Computed values

r2SCAN gives Li2BaY4Te6 (P3m1) a photon-energy span of the hyperbolic band of 0.00 eV, a CIELAB chroma of 13, a CIE 1976 lightness (L*) of 42, a CIELAB red–green component of 7, a colour coordinate b* of -10 and a minimum plasma frequency over polarization directions of 0.56 eV.
r²SCAN+U gives Sr7Mn4O15 (I4/mmm) a B0 of 144 GPa.
r2SCAN gives Ga₃Ge₃RuSi₂AsO₈ (R3) a heat of formation of -1.49 eV per atom.
r2SCAN predicts that YCu3Sc2S6 (R3) has a rigidity modulus of 40 GPa and an E-modulus of 103 GPa.
r2SCAN predicts that ScAl20N19 (P3m1) has a difference in %R between polarizations (λ = 555 nm) of 13 points.
r2SCAN predicts that a (310)-oriented surface of Rb₂HgGe (Cmcm) (remark: perhaps lowered by a distortion) has a surface energy γ of 0.34 J m-2.
HSE06 gives GaSiTe (R-3m) a minimum vertical separation between the two lowest conduction bands near the CBM (HSE06, up to 5 eV) of 0.19 eV and a limited conduction-band DOS effective mass from HSE06 of 0.88 m0.
r2SCAN gives pyrochlore lutetium stannate a density of 8.50 g/cm^3, a signed distance to the hull of all other phases (positive above) of -18 meV atom⁻¹ and an E_coh of 5.98 eV per atom.